cubic AuPtCa2 (#225) was studied in r²SCAN, where its B_0 equals 66 GPa.
V5Ag (Cmmm) was studied in HSE06, where its computed E_g equals 0.00 eV.
monoclinic ordered Hf0.5Zr0.5O2 (#7) was studied in PET-OMat-S+D3(BJ) (machine-learned potential), where its average volume per atom equals 11.2 Å^3/atom.
Within HISS, AuAlSnS4 (I-4) is found to have a softest optical mode frequency at q = 0 (negative if unstable) of 25.50 cm-1.
Within SevenNet-l3i5 (machine-learned potential), TaRhPt2 (P4/mmm) is found to have a B_0 of 275 GPa.
Within HSE06, trigonal AuLiAt2 (#156) is found to have an average volume per atom of 36.8 Å^3/atom.
trigonal Sn2SSeTe2 (#156) (-2% (0001) biaxial strain) was studied in rVV10, where its electronic density of states near the Fermi level (within about 0.2 eV) equals 0.425 states/eV per atom, its ΔE vs. the undeformed cell equals 3.610 meV atom⁻¹ and its avg. in-plane stress (+ = tension) equals -0.920 GPa.
Within r²SCAN, cubic RuBe2H6 (#225) (remark: without LO-TO splitting) is found to have a highest Γ-point phonon frequency of 2281 cm-1.